Computed values

Calculations on ZnAgAsS$_4$ [No. 82] with r2SCAN yield a density of 3.86 g/cm³, an energy above competing phases of 52 meV/atom and a cohesive energy of 3.05 eV/atom.
With r2SCAN, we obtain for SnKI$_3$ [No. 63] a bulk modulus of 17 GPa.
With r2SCAN, we obtain for Na2Ag2F9 [Cm] a density of 4.33 g/cm³, an energy above competing phases of 67 meV/atom and a cohesive energy of 2.90 eV/atom.
With r2SCAN, we obtain for B2 ReTi a formation energy of -0.4 eV/atom.
Calculations on CoBe$_2$O$_3$ [No. 36] with r2SCAN yield a calculated band gap of 2.1 eV.
Calculations on Zr3VAs5 [P63/mcm] with r2SCAN yield a net magnetic moment of 0.0 μB/atom.
With HSE06, we obtain for Sr$_3$Li$_4$Ge$_2$N$_6$ [No. 12] a calculated least direct gap of 3.35 eV.
Calculations on AuGd$_2$ON [No. 156] with r2SCAN yield a formation energy of -2.0 eV/atom.